## wurtzite GaN co-doped with Ca (25% of cation sites) and Nb (12.5% of cation sites), zero pressure, one Ga30Ca12Nb6N48 SQS, single-domain state
r2SCAN+rVV10 results
remark: not checked against measurements; functionals disagree widely
e33: 0.27 C m⁻²

## o-HfO2 (Pca2_1) anion-doped with Se on 3.12% of the anion sublattice, mechanically free, Hf32O62Se2 cell, monodomain, long axis as 1, polarization as 3, sign of P taken from the fluorite reference
r2SCAN+rVV10 results
remark: not checked against measurements
e33: -1.64 C m⁻²
e31: -1.31 C m⁻²
e32: -1.85 C m⁻²
e15: -0.21 C m⁻²
e24: 0.59 C m⁻²

## polar orthorhombic (Pca21) Hf0.5Zr0.5O2 with Ta on 12.5% of the cation sites and N on 6.25% of the anion sites, zero external stress, one Hf14Zr14Ta4O60N4 SQS supercell, one domain, index 1 for the long axis and 3 for the polar axis, pointing along P relative to fluorite
r²SCAN results
remark: not checked against measurements
e33: -1.21 C m⁻²
e31: -2.27 C m⁻²
e32: -1.74 C m⁻²
e15: -0.41 C m⁻²
e24: 0.73 C m⁻²

## europium-doped ZrO2 in the polar Pca2_1 phase, Eu on 12.5% of cation sites with compensating V_O on 3.12% of O sites, zero external stress, one Zr28Eu4O62 SQS supercell, one domain, index 1 for the long axis and 3 for the polar axis, pointing along P relative to fluorite
LDA results
remark: not checked against measurements; a more distorted form of the stress-free polar phase is lower; functionals disagree widely
e33: -0.43 C m⁻²

## terbium-doped Hf0.5Zr0.5O2 in the polar Pca2_1 phase, Tb on 6.25% of cation sites with compensating V_O on 1.56% of O sites, zero external stress, one Hf15Zr15Tb2O63 SQS supercell, one domain, index 1 for the long axis and 3 for the polar axis, pointing along P relative to fluorite
LDA results
remark: not checked against measurements
e33: -1.57 C m⁻²
e31: -0.93 C m⁻²
e32: -1.50 C m⁻²
e15: -0.11 C m⁻²
e24: 0.72 C m⁻²